At the r2SCAN meta-GGA level, wurtzite AlP in P63mc (remark: without LO-TO splitting) shows an ω_max(Γ) of 438 cm^-1. At the r2SCAN meta-GGA level, monoclinic potassium chromium sulfide K3Cr11S18 in C2/m (at 600 K) shows a phonon frequency below which 50% of the heat is carried for a grain size of 100 nm of 102 cm^-1 and a phonon frequency below which 90% of the heat is carried for a grain size of 100 nm of 197 cm^-1.